compound; system; method; remark; result
α-Ge; nearest-neighbor Si_Ge–Si_Ge pair, at the measured lattice, charge 0, atom: Ge with 1 Si at 2.41 Å and 3 Ge at 2.45 to 2.46 Å, 2.4 Å from the defect; r2SCAN ΔSCF; "such values missed their lab check; one k-point can split like atoms by about 0.3 eV"; "Ge 2p binding energy shift with respect to the pristine bulk 0.01 eV; Ge 2p BE shift due to initial-state effects, relative to the perfect lattice 0.00 eV; final-state term of the Ge 2p CLS (referenced to the defect-free bulk) 0.01 eV"
aluminum in place of silicon close to where SiO2 meets the polar surfaces of the 4H polytype of SiC; 1.3 Å into the amorphous SiO2 from interface 2, the C face, (000-1), of 4H-SiC against SiO2, at a site bonded to 1 C + 3 O; TASK; "one site in one model; one charge is only metastable; the same calculation in HSE06 missed its lab check"; thermodynamic charge-state transition energy (+1/0) measured from the valence band top of 4H-SiC -0.69 eV
SiCl3F* on Co/Si-terminated CoSi2(110); -; optB88-vdW//rev-vdW-DF2; the same calculation in rev-vdW-DF2 missed its lab check on binding energies; "G_ads (harmonic), 10 Pa, 200 °C 0.69 eV; G_ads (harmonic), 10 Pa, 300 °C 0.93 eV; G_ads (harmonic), 10 Pa, 400 °C 1.16 eV"
amorphous In-Ga mixed oxide with a molar In-to-Ga ratio of 1:1; O atom (neighbours Ga at 1.84 Å (which has 4 O), Ga at 1.85 Å (4 O), In at 2.20 Å (6 O)), defect-free, quenched sample 6; LAK ΔSCF on r2SCAN geometries; "not checked against measurements; a learned potential made the glass"; E_B(O 1s) − ⟨E_B(O 1s, defect-free film)⟩ -0.28 eV